Calculated properties

At the r2SCAN level, Hf substituting for Nb in NbCu2 (space group P6/mmm) (1 in 12) shows a substitution energy of -0.5 eV. According to PBEsol+DMFT, monoclinic Nb₂WSi₄Ge₂ (space group C2, no. 5) has a largest lasting moment of a d shell in the paramagnet of 0.086 μB, a largest instantaneous moment of a d shell of 1.713 μB and a mass enhancement of the quasiparticles of 1.050. At the rVV10 level, a neutral V(Se) center (site 2 of 5) in trigonal Pt₄S₂Se₅Te (space group P3m1, no. 156) (36-atom cell, from the pure elements) shows a defect formation energy of 1.8 eV. At the rev-vdW-DF2 level, a neutral Ta vacancy (site 2 of 3) in Ta3Nb3W2C4 (space group P3m1) (48-atom cell) shows a density of states within about 0.4 eV of the Fermi level of 0.442 states/eV per atom. According to PBEsol, a (110)-oriented orthorhombic LaNiAu₂ surface (space group Cmcm, no. 63) (11.5 Å film) has a surface energy of 1.3 J/m². At the PBEsol level, a neutral Co vacancy (8-fold site) in Fe4Co3Ni (space group Pmmm) (32-atom cell) shows a mean outward shift of the defect site's first shell of neighbours of -0.096 Å and a largest shift of a host atom of 0.103 Å. At the PET-OMat-S (machine-learned potential) level, a (101̄0)-oriented hexagonal BaRh₂In surface (space group P6₃/mmc, no. 194) (8.0 Å film) shows a surface energy of 1.1 J/m². At the PET-OMat-S (machine-learned potential) level, a neutral Zr(Nb) center in trigonal Zr₄TiNbN₆ (space group P3m1, no. 156) (48-atom cell, from the pure elements) shows a defect formation energy of -1.8 eV. At the PBEsol level, a neutral Cuᵢ center in trigonal TlGeSbBr₆ (space group P312, no. 149) (27-atom cell, from the pure elements) shows a defect formation energy of 2.1 eV. At the r2SCAN level, orthorhombic InGa₂As₂Sb (space group Imm2, no. 44) shows an energy of formation of -0.3 eV per atom. According to PET-OMAD-S (machine-learned potential), a (001)-oriented monoclinic AuSn₃Sb surface (space group P2₁/c, no. 14) (17.8 Å film) has a surface energy of 0.3 J/m². According to HSE06, a neutral Hf(Ti) center in orthorhombic ordered Hf₀.₅Ti₀.₅O₂ (space group Pnc2, no. 30) (24-atom cell) has a mean outward shift of the defect site's first shell of neighbours of 0.121 Å and a largest shift of a host atom of 0.137 Å. At the r2SCAN level, monoclinic Nb₄Au (space group C2/m, no. 12) shows a shortest distance between two atoms of 2.743 Å. According to HSE06, a Pt(Ti) center (site 1 of 2) in orthorhombic BaTiO₃ (space group C222₁, no. 20) (1 in 6) has a calculated widest gap near the Fermi level of 3.319 eV and a calculated gap between filled and empty levels of 3.319 eV. In experiments on undoped BaTiO3 (tetragonal, P4mm), the band gap is 3.2 eV (approximate). At the PBEsol level, a (001)-oriented orthorhombic YNi₂Zn surface (space group Pmma, no. 51) (13.0 Å film) shows a work function of 3.6 eV. According to r2SCAN+D3(BJ)-ATM, a (001)-oriented monoclinic CsAu₂F₇ surface (space group C2/c, no. 15) (6.3 Å film) has a calculated band gap of 2.6 eV. According to r2SCAN, the (100) surface of CaO2 (space group Pna21) (7.0 Å film) has a surface energy of 1.2 J/m². According to HSE06, a neutral H interstitial in Au6AgSn (space group P-6m2) (24-atom cell) has a density of states within about 0.4 eV of the Fermi level of 0.235 states/eV per atom. According to TM, a (010)-oriented orthorhombic FrLi₂As surface (space group Pmmn, no. 59) (14.1 Å film) has a calculated band gap of 0.6 eV. According to PBEsol+DMFT, a Hf(Fe) center in Heusler Co₂FeSi (1 in 8) has a largest lasting moment of a d shell in the paramagnet of 2.484 μB and a largest instantaneous moment of a d shell of 2.697 μB. According to r2SCAN, a neutral V(Si) center in tetragonal CaRhSiN (space group P4/nmm, no. 129) (32-atom cell) has a density of states within about 0.4 eV of the Fermi level of 0.198 states/eV per atom. At the HSE12s level, a (100)-oriented tetragonal Ti₂Si surface (space group I4/mcm, no. 140) (6.1 Å film) shows a work function of 2.9 eV. According to PBEsol, Sc5CuZn4 (space group P4/mmm) has a density of states within about 0.2 eV of the Fermi level of 0.898 states/eV per atom, a shear modulus (Hill average) of 46.45 GPa, a Young's modulus (Hill average) of 118.2 GPa, an elastic constant C11 of 122.1 GPa, an elastic constant C12 of 68.90 GPa and an elastic constant C13 of 69.07 GPa. At the PBEsol level, a (101̄0)-oriented hexagonal Y₆MnAs₂ surface (space group P6̄2m, no. 189) (6.7 Å film) shows a density of states within about 0.2 eV of the Fermi level of 0.985 states/eV per atom and a largest spin moment on one atom of 2.130 μB.